Simulation summary

Within an optimally tuned hybrid (PBE-based), orthorhombic AgTmSe2 (Pnma) (remark: 4f levels left out) is found to have a calculated difference between the minimum direct gap and the fundamental gap with the optimally tuned hybrid functional of 0.00 eV, an optimally tuned short-range exact-exchange fraction of 37.2 % and a mean-square spread of the Wannier orbital chosen for optimal tuning of 2.48 Å².

Within r2SCAN+rVV10, triclinic Sn4CrO11(001) (P-1) is found to have an ionisation energy I at the semilocal level of 8.50 eV and a χ (semilocal DFT) of 6.58 eV.

monoclinic Ga2CaO4 (P2_1/m) was studied in hybrid DFT (HSE06), where its calculated bandgap equals 5.2 eV.

The (001) surface of Ga2SeS (Pmn21) was studied in r2SCAN+rVV10 (remark: perhaps lowered by a distortion), where its specific surface energy equals 0.5 J/m2.

Within DFT (r2SCAN), trigonal Zn11Li13N12 (P3m1) is found to have a D_calc of 4.74 g/cm³, an energy relative to competing phases of 12 meV per atom, a cohesive energy (E_coh) of 3.00 eV per atom and a N(E_F) of 0.16 per eV per atom.

CsRbSn2I4Br2 (P21) was studied in r2SCAN+rVV10, where its D_calc equals 4.42 g/cm³ and its cohesive energy (E_coh) equals 2.86 eV per atom.

triclinic K3BaC4N5O3 (P1) was studied in hybrid DFT (HSE06), where its calculated bandgap equals 4.1 eV.

monoclinic DySr2SbO6 (P2_1/c) was studied in DFT (r2SCAN) (remark: 4f moments left out), where its net magnetic moment μ equals 0.0 μ_B/atom.

monoclinic Mg5GdSr5NaO12 (P2_1/m) was studied in DFT (r2SCAN), where its D_calc equals 4.87 g/cm³, its energy relative to competing phases equals 106 meV per atom and its cohesive energy (E_coh) equals 5.23 eV per atom.

Within DFT (r2SCAN), orthorhombic Al2Cu3Ba (Cmcm) is found to have a shear modulus μ of 35 GPa and an E of 90 GPa.

monoclinic CoLi2N (P2_1/c) was studied in hybrid DFT (HSE06), where its calculated smallest direct gap equals 0.29 eV.

rhombohedral BiAgO2 (R-3m) was studied in r2SCAN+rVV10, where its cell volume per atom equals 18 A^3/atom.